Calculated properties

clean (0001) facet of Ru, reaction [C2H3O2]* + Ru(cymene)(chd) → [C2H3O2]Ru(cymene)* + chd (Ru(cymene)(chd) = (1,3-cyclohexadiene)(p-cymene)ruthenium) at a full inhibitor layer of acetic acid (bound by AcOH → C2H3O2* + ½ H2; 7.6 per nm²), less one molecule per cell,, 1.57 nm² slab cell, gas phase at 10 Pa
functional: transition-state theory on rev-vdW-DF2//r2SCAN+rVV10
remark: not checked against measurements; a spectator ligand has slipped on or left its metal; an unconfirmed saddle; with estimated vibrations
log10 of the rate constant from the adsorbed state in s⁻¹ at 250 °C: -12.3